Computed values

| Formula | Space group | Theory | Remark | Energy of mixing from Ba2SH2 and Sr2SH2 in the P-3m1 structure [meV/atom] |
|---|---|---|---|---|
| monoclinic BaSrSH2 | C2/m, #12 | DFT (LDA) | doubtful: it includes the strain energy of another functional's geometry | 11.72 |